Calculated properties

crystal; space group; case; functional; remark; result
bare Pd(111) surface; -; ordered monolayer of the amine C8H19N (R-NH2 → RNH2*, R = octyl), 3.81 molecules per nm², 1 per cell; optB88-vdW on rev-vdW-DF2 geometries; "this kind of calculation missed its lab check; r2SCAN+rVV10's magnetism here may be an artefact; such changes were mostly too negative; noisy by about 0.05 eV"; work function shift relative to the uncoated surface -2.75 eV
ZrSiO4 (zirconium silicate); No. 141; Zr-site Y next to Zr-site Y (Y_Zr–Y_Zr), in its lowest form at each charge; HSEsol; "the supercell may bias an open shell's anisotropy; not checked against measurements"; "strain derivative of the defect formation energy, dE_f/dε, for biaxial tension in the (001) plane, q = -1, EF at the VBM -330 meV/%; strain derivative of the defect formation energy for uniaxial stress along [100] (tensile strain positive), charge state -1, EF at the VBM, minimum over defect orientations -169 meV/%; upper limit over orientations of the formation energy vs. tensile strain slope, uniaxial stress along [100], charge -1, Fermi energy at the valence band edge -143 meV/%"